Simulation summary

molybdenum monophosphide (space group P-6m2), (0001) cleavage, WC-type structure, cut between atomic planes 1.59 Å apart, with P outermost on one side and Mo on the other, reconstructed in a cell of 6.47 × 6.47 Å at 60° by r2SCAN+rVV10 on r2SCAN geometries (remark: not checked against measurements) => work of cleavage into two relaxed surfaces with the energetically most favourable structure found at the r2SCAN level 5.57 J/m^2